| compound | symmetry | theory | electrons per atom (filled shells, Sn 5s) | band centre from the Fermi level (filled shells, Sn 5s) [eV] | electrons per atom (filled shells, Sn 5p) | band centre from the Fermi level (filled shells, Sn 5p) [eV] |
|---|---|---|---|---|---|---|
| orthorhombic SrSn | Cmcm | r2SCAN | 1.6 | -7.29 | 3.6 | -2.01 |